Within LAK on r2SCAN geometries, an H atom (neighbours Zn at 1.80 Å (which has 3 O), Ga at 1.83 Å (4 O), In at 2.27 Å (5 O); nearest O at 2.53 and 2.53 Å) at an O vacancy holding one H (charge +1; as H on metal; the missing O was bonded to 1 In, 1 Ga and 1 Zn; nearest metals Zn at 1.9 Å, Ga at 2.0 Å, In at 2.2 Å, Ga at 2.6 Å and Ga at 2.9 Å) in InGaZnO4 in the amorphous phase (remark: such values missed their lab check, which had only other elements; a learned potential made the glass) is found to have a ²H QCC (C_Q) of 0.040 MHz and an EFG tensor asymmetry of 0.75.